DFT results

According to DFT (r2SCAN), orthorhombic Pt3Ni [Pmmn] has a magnetization of 0.37 T and a DOS spin polarization at E_F of -30 %.
At the DFT (r2SCAN) level, monoclinic MgSc4O [C2/c] shows a magnetization of 0.18 T and a DOS spin polarization at E_F of -25 %.
At the r2SCAN+U+rVV10 level, CrV16O41 [Pmm2] shows a magnetization of 0.066 T.
At the r2SCAN+U+rVV10 level, monoclinic NpCuI6 [C2/m] shows a magnetization of 0.076 T.
At the r2SCAN+U level, rhombohedral V3CrZn2O8 [R-3] shows a magnetization of 0.24 T.
At the r2SCAN+U+rVV10 level, triclinic WKRb2Cl8 [P-1] shows a magnetization of 0.033 T.
According to r2SCAN+U, monoclinic Ni3CrP4O16 [Pm] has a magnetization of 0.27 T and a DOS spin polarization at E_F of 100 %.
According to DFT (r2SCAN), cubic Al2Fe6Y3 [Im-3m] has a magnetization of 0.83 T and a DOS spin polarization at E_F of -54 %.